First-principles data

According to SCAN, monoclinic Pb<sub>2</sub>HgO<sub>2</sub>Cl<sub>2</sub> [C2/m] (biaxially strained by +2.4% in the (010) plane) has a median energy of the optical transitions of 6.331 eV. According to GFN1-xTB (tight binding), brookite TiO2 [Pbca] (+6.75% shear strain between [010] and [001]) (remark: doubtful: the result may have an error that comes from the set-up or the analysis) has an electron effective mass of 5.01 m_e. Experiment gives unstrained TiO2 (anatase, I41/amd) an electron mass of 1 m_e (smallest effective mass, slightly oxygen-deficient). At the DFT-PBEsol level, orthorhombic ordered Cs<sub>3</sub>OCl<sub>0.5</sub>Br<sub>0.5</sub> [Cmmm] (constrained to the Rb<sub>6</sub>O<sub>2</sub>ClBr lattice) shows a mean distance to the nearest neighbour of 2.881 Å and a mean distance from the Cs site to its 2 nearest neighbours of 2.765 Å. According to DFT-r2SCAN, AuIn3Sb2Te2 [P-4m2] has a lowest optical phonon at the zone centre (negative if imaginary) of 17.86 cm⁻¹. According to DFT-PBEsol, tetragonal Tl<sub>2</sub>CdSiS<sub>4</sub> [I-42m] has a lowest optical phonon at the zone centre (negative if imaginary) of 22.11 cm⁻¹. According to MACE-MPA-0 (machine-learned potential), trigonal MnBeSeTe [P3m1] has a formation energy of -0.32 eV/atom. According to PBE0, α-Li<sub>3</sub>N (+2.4% biaxial strain parallel to (0001), zero out-of-plane strain) has a computed band gap of 2.57 eV. Experimentally, unstrained Li3N (P6/mmm) has a band gap of 2.2 eV (300 K). According to rVV10, triclinic C<sub>4</sub>H<sub>12</sub>I<sub>4</sub>N<sub>2</sub> [P-1] (pressure: 3 GPa) has a computed smallest direct gap of 1.487 eV. At the DFT (LDA) level, FeAu2In2 [P-3m1] shows a density of states within about 0.2 eV of the Fermi level of 0.879 states/eV per atom, a spin polarisation near the Fermi level of -70.77 % and a largest spin moment on one atom of 3.034 μB. At the PET-OMat-S (machine-learned potential) level, tetragonal ZrMn<sub>2</sub>Zn<sub>3</sub> [P4/mmm] (biaxially strained by -2% in the (001) plane) shows a volume of 15.3 Å³/atom. At the DFT-r2SCAN level, NiAu5Ga2Bi2 [P3m1] (remark: doubtful: it includes the strain energy of another functional's geometry) shows a formation energy of 0.02 eV/atom. At the rSCAN level, rock-salt InTe (uniaxial strain ε = +2.4% along [111]) shows a density of states within about 0.2 eV of the Fermi level of 0.482 states/eV per atom, a mean Fermi velocity of 9.406 10⁵ m/s, an energy relative to the unstrained cell of 2.475 meV/atom and a uniaxial stress, positive in tension of 1.093 GPa.